First-principles data

r²SCAN gives Fe8Sn [#139] (remark: doubtful: it relaxed to a cell whose proportions differ from the given one's by over 8%) a formation energy of 0.12 eV/atom.
vdW-DF2 predicts that BaAuSbTe3 [#11] (remark: doubtful: the gap is so narrow that the bands may be inverted) has an electron effective mass of 0.22 m_e.
MACE-MPA-0 (machine-learned potential) predicts that SrIrO4 [C2/c] has a formation energy of -1.62 eV/atom.
HSE gives the (110) facet of AgIn2SbTe2 [#36] (13.7 Å slab) a calculated smallest direct gap of 0.958 eV.
r²SCAN gives a H_i^0 center in Ba2ScPbO6 [#225] (40-atom host supercell, chemical potentials taken from the elemental phases) a formation energy of -2.02 eV.
r²SCAN gives a neutral Ba vacancy (site 1 of 2) in Ba3Nb2TiO9 [P-3m1] (30-atom cell, from the pure elements) a formation energy of 3.75 eV.
MACE-MPA-0 (machine-learned potential) gives the (11-20) surface of YVN2 [P63/mmc] (4.6 Å film) a surface energy of 1.41 J/m2.
HSE predicts that the (001) facet of FeZn2 [#141] (21.8 Å slab) has a magnetic moment of 0.91 μB/atom.